* ordered Sr₂Si₀.₅Ge₀.₅O₄ in Pc, No. 7: DFT-PBEsol enthalpy of mixing ΔH_mix from the P21/c end members Sr₂SiO₄ and Sr₂GeO₄ 4.170 meV atom⁻¹
* ordered Sr₂Si₀.₇₅Ge₀.₂₅O₄ in P1, No. 1: MS0 (remark: doubtful: it includes the strain energy of another functional's geometry) enthalpy of mixing ΔH_mix from the P21/c end members Sr₂SiO₄ and Sr₂GeO₄ 2.534 meV atom⁻¹